{"formula": "Mo diffusion along the (20-21)[1-210] symmetric tilt grain boundary in hcp Ru", "xc": "DFT-PBEsol", "remark": "the same calculation in r2SCAN missed its lab check", "migration barrier of the Mo_Ru–V_Ru complex in the [1-210] direction [eV]": 1.46, "migration barrier of the Mo_Ru–V_Ru complex in the [10-1-4] direction [eV]": 2.83}